First-principles data

[r2SCAN+rVV10] bare Co(0001), reaction C2H5O* → C2H5* + O* at a full inhibitor layer of ethanol (bound by EtOH → C2H5O* + ½ H2; 5.4 per nm²), 1.47 nm² cell: O-C distance at the transition state (a bond that the reaction breaks) = 2.00 Å, lower bound on the transition state's imaginary frequency = 530 cm-1